First-principles data

When tetragonal In4NbTi5 (P4/mmm, tetragonal) is calculated with r²SCAN, the average atomic basin volume of titanium from Bader analysis is 13.5 Å³, the average atomic basin volume of niobium from Bader analysis is 22.3 Å³ and the average atomic basin volume of indium from Bader analysis is 24.9 Å³.
We ran r²SCAN on Ag3RhF6 (P21/c) and found that its E_f is -1.5 eV/atom.
When monoclinic Y6PSe3S2 (C2/m, monoclinic) is calculated with r²SCAN, the N(E_F) is 0.37 per eV per atom.
When Hf4N5 (I4/m) is calculated with r²SCAN, the absorption cross section per unit volume of a small sphere in water from 400 to 700 nm is 6.4 μm²/μm³ and the absorption cross section per unit volume of a small sphere in water from 700 to 1350 nm is 21 μm²/μm³.
We ran r2SCAN shifted to the HSE06 gap on monoclinic Mg7Si8O24 (C2/m, monoclinic) and found that its refractive index at 589 nm at 32° to the c axis is 1.56, its refractive index along the b axis at 589 nm is 1.56 and its real part of the refractive index at 589 nm with the electric field 43° off the a axis is 1.58.
We ran r²SCAN on tetragonal PtIrRhNi (P4mm, tetragonal) and found that its magnetic moment is 0.0 Bohr magnetons per atom.
When V3B2 (P4/mbm) is calculated with r²SCAN, the ħω_p (intraband, unscreened) is 4.08 eV, the minimum principal-axis bare plasma energy ħω_p,min is 3.66 eV, the lowest volume plasmon energy E_p is 12.69 eV, the absorptance averaged over the solar spectrum in the opaque limit is 42 %, the luminous transmittance T_lum for a 10 nm thin film is 21 % and the spectral extent of optical hyperbolicity is 0.00 eV.
When C14H10CoN8O2 (C2/m) is calculated with r2SCAN+rVV10, the mean-field ordering temperature is 8.9 K, the Weiss temperature θ_W is -8.9 K, the magnon band width is 1.5 meV and the max. magnon speed is 1.7 km/s.
We ran r²SCAN on GdIn (Pmmm) and found that its ρλ along the worst axis is 43.9 ×10⁻¹⁶ Ω m².
When BaEuAu2As2 (P-3m1) is calculated with r2SCAN+rVV10, the saturation magnetisation μ_0M_s is 0.54 T and the spin polarisation at the Fermi level is 71 %.
When triclinic C18H13ClN2O2 (P-1, triclinic) is calculated with r2SCAN+rVV10, the electron band mass is 2.70 m₀.
When monoclinic InPdTe4 (C2/m, monoclinic) is calculated with r2SCAN+rVV10, the density of states at the Fermi level with spin-orbit coupling is 0.45 per eV per atom.